First-principles data

Calculations on the reaction Ca* + ZrCl4(g) → [1 Zr in Ca's place, with 2 Cl adsorbed]* + CaCl2(g) at a top Ca atom (originally bonded to 5 O) on unpassivated CaO(100) surface (1.37 nm² cell) with RPBE//r2SCAN+rVV10 (remark: not checked against measurements) yield a calculated reaction energy of the conversion reaction of -1.85 eV. With RPBE//r2SCAN+rVV10, we obtain for the reaction Ti* + 2 Zn(CH3)2(g) → [2 Zn in Ti's place]* + Ti(CH3)4(g) at a top Ti atom (originally bonded to 5 O) on adsorbate-free anatase TiO2(101) (1.55 nm² cell) (remark: not checked against measurements) a calculated reaction energy of the conversion reaction of 4.57 eV. Calculations on the reaction Ge* + TiCl4(g) → [1 Ti in Ge's place]* + GeCl4(g) at a top Ge atom (originally bonded to 5 O) on clean (110) facet of rutile-structured GeO2 (1.43 nm² cell) with r2SCAN+rVV10 (remark: not checked against measurements; sensitive to the slab's thickness) yield a calculated reaction energy of the conversion reaction of -0.57 eV. Calculations on the reaction Mg* + Zn(CH3)2(g) → [1 Zn in Mg's place]* + Mg(CH3)2(g) at a top Mg atom (originally bonded to 5 O) on unpassivated MgO(100) surface (1.41 nm² cell) with r2SCAN+rVV10 (remark: not checked against measurements) yield a calculated reaction energy of the conversion reaction of 2.96 eV. With rev-vdW-DF2//r2SCAN+rVV10, we obtain for the reaction Sn* + TaF5(g) → [1 Ta in Sn's place, with 1 F adsorbed]* + SnF4(g) at a top Sn atom (originally bonded to 5 O) on clean (110) facet of rutile-structured SnO2 (1.29 nm² cell) (remark: not checked against measurements; sensitive to the slab's thickness) a calculated reaction energy of the conversion reaction of 1.00 eV. Calculations on the reaction Y* + SiBr4(g) → [1 Si in Y's place, with 1 Br adsorbed]* + YBr3(g) at a top Y atom (originally bonded to 5 O) on clean Y2O3(111) slab with the bixbyite structure (1.94 nm² cell) with r2SCAN+rVV10 (remark: not checked against measurements) yield a calculated reaction energy of the conversion reaction of -2.37 eV.